Simulation summary

cubic PPdSc (space group #216) by WC => lowest optical phonon at the zone centre (negative if imaginary) 228.9 cm⁻¹
Ti4Pt4SnSi3 (space group I-42m) by DFT-HSE06 (remark: doubtful: it includes the strain energy of another functional's geometry) => energy of formation -1.1 eV/atom
tetragonal CoFe3Sn8 (space group #89) by BEEF-vdW => density of states within about 0.4 eV of the Fermi level 0.808 states/eV per atom, spin polarisation near the Fermi level -7.12 %, largest spin moment on one atom 2.231 μB
rhombohedral Ca2LaNbO6 (space group #146), under biaxial strain of -2% in the (0001) plane by DFT-HSE06 => calculated band gap 5.3 eV
trigonal As2H2O6Zr (space group #164) by HSE06+D3 => highest zone-centre vibration of the computed cell 2345 cm⁻¹
CsKS (space group F-43m) by DFT (LDA) => calculated smallest direct gap 2.591 eV
rhombohedral Au2Pd2SbSn (space group #160) by SG4 => density of states within about 0.2 eV of the Fermi level 0.396 states/eV per atom
trigonal CdHgSe4Zn2 (space group #156), P = 2 GPa by DFT-HSE06 => lattice constant a 4.127 Å, lattice constant c 13.70 Å, density 6.242 g/cm³, mean distance to the nearest neighbour 2.512 Å, shortest distance from Cd to its first shell of neighbours 2.592 Å, longest distance from Cd to its first shell of neighbours 2.612 Å
hexagonal AsBa2BiLi2 (space group #187) by PET-OMat-S+D3(BJ) (machine-learned potential) => elastic constant C44 28.84 GPa, Poisson's ratio (Hill average) 0.200, longitudinal speed of sound in a polycrystal 3.483 km/s, transverse speed of sound in a polycrystal 2.132 km/s, elastic Debye temperature 227.3 K
rhombohedral MoNb2P6V2W (space group #146) by DFT-r2SCAN => density 7.136 g/cm³, mean distance to the nearest neighbour 2.446 Å, lattice constant a 5.616 Å, lattice constant c 19.25 Å, mean distance from Mo to its 6 nearest neighbours 2.468 Å, mean distance from W to its 6 nearest neighbours 2.467 Å
monoclinic ordered Ga0.5Al0.5As (space group #11) by DFT-r2SCAN => density 4.380 g/cm³, mean distance to the nearest neighbour 2.464 Å, lattice constant a 6.952 Å, lattice constant b 4.020 Å, lattice constant c 7.077 Å, β of the conventional cell 109.1 °
SrCaAl2Si2O8F2 (space group C2), -1.5% biaxial strain in the (010) plane by evGW0@r2SCAN => calculated band gap 8.5 eV
rhombohedral AsAuSi (space group #160) by optB88-vdW => lowest optical phonon at the zone centre (negative if imaginary) 80.00 cm⁻¹
tetragonal AsB2Sb (space group #115) by DFT-PBEsol => calculated smallest direct gap 0.809 eV
monoclinic N2OZr2 (space group #12) by DFT-HSE06 => calculated smallest direct gap 3.042 eV
LiNbO3-type MgO3Ti by DFT-PBEsol => mean electron mass 1.82 m_e
trigonal ordered Si0.5Sn0.5 (space group #156) by DFT-r2SCAN (remark: without LO-TO splitting) => top optical phonon 351 cm-1
orthorhombic Cd3MgSe2Te2 (space group #35) by DFT-HSE06 => calculated band gap 1.7 eV
orthorhombic GaRhS (space group #31), uniaxially strained by +1% along [010] by AM05 => volume 16 Å³/atom
cubic Au2TlY (space group #225) by DFT (LDA) => lowest optical phonon at the zone centre (negative if imaginary) 73.94 cm⁻¹
orthorhombic Al2Ru (space group #63) by DFT-r2SCAN => density 6.248 g/cm³, mean distance to the nearest neighbour 2.568 Å, lattice constant a 3.142 Å, lattice constant b 12.67 Å, lattice constant c 4.139 Å, shortest distance from Ru to another atom 2.548 Å; vs observed: Al2Ru (Fddd): density = 6.206 g/cm³ (X-ray)
trigonal Al3P4Tl (space group #156) by PET-OMat-S (machine-learned potential) => energy of formation -0.4 eV/atom
CrB-type BV (space group #63), uniaxially strained by -2.4% along [010] by AM05 => density of states within about 0.2 eV of the Fermi level 0.290 states/eV per atom, mean Fermi velocity 3.968 10⁵ m/s, energy relative to the unstrained cell 11.17 meV/atom, uniaxial stress, positive in tension -17.03 GPa
Cd2Zn3S3Se2 (space group Imm2) by DFT-r2SCAN => lattice constant a 3.997 Å, lattice constant b 4.016 Å, lattice constant c 28.71 Å, density 4.866 g/cm³, mean distance to the nearest neighbour 2.423 Å, shortest distance from S to its first shell of neighbours 2.363 Å
monoclinic AgAlMgTe3 (space group #8) by SevenNet-l3i5 (machine-learned potential) => bulk modulus 38 GPa
orthorhombic FeSi2 (space group #69) by DFT-HSE06 => energy of formation 0.0 eV/atom; vs observed: FeSi2 (Cmce): formation enthalpy = -18.6 kcal/mol (298 K)
hexagonal SbZn2 (space group #194), with the lattice vectors of Au2Sb by DFT-PBEsol => resistivity times mean free path, ρλ (along c) 6.515 10⁻¹⁶ Ω m²
rhombohedral BeCs4P2 (space group #166) by DFT-PBEsol => calculated band gap 1.1 eV
rhombohedral ordered In0.8Al0.2As (space group #160) by GW (G₀W₀@r2SCAN) => calculated band gap 0.8 eV
orthorhombic Hg2MgTe4Zn (space group #25) by PET-MAD-S 1.6 (machine-learned potential) => shear modulus (Hill average) 14.73 GPa, Young's modulus (Hill average) 39.42 GPa, highest zone-centre vibration of the computed cell 251.3 cm⁻¹, Poisson's ratio (Hill average) 0.338, longitudinal speed of sound in a polycrystal 3.101 km/s, transverse speed of sound in a polycrystal 1.534 km/s
tetragonal Ba3Lu2O7 (space group #139), P = 3 GPa by SG4 => density of states within about 0.4 eV of the Fermi level 0.839 states/eV per atom
tetragonal CCuMgNi2 (space group #123) by DFT-r2SCAN (remark: without LO-TO splitting) => top optical phonon 602 cm-1